[HSE06 hybrid DFT] RbSbTe2 (R3m), (11-20) surface, 6.7 Å film (remark: doubtful: it includes the strain energy of another functional's geometry): E_surf = 0.26 J/m^2
[PET-OMat-S (machine-learned potential)] MoPt2Cu (P4/mmm, tetragonal), (110) surface plane, 5.8 Å film: E_surf = 2.28 J/m^2
[r2SCAN meta-GGA] ScTlGeCl6 (P312, trigonal), (11-20) surface plane, 6.7 Å film: valence band maximum below the vacuum level = 7.33 eV
[DFT (PBEsol)] T′-lanthanum cuprate (I4/mmm, tetragonal): unit-cell parameter a = 3.959 Å, unit-cell edge length c = 12.51 Å; vs lab value: a = 3.81, c = 13.18 Å (tetragonal)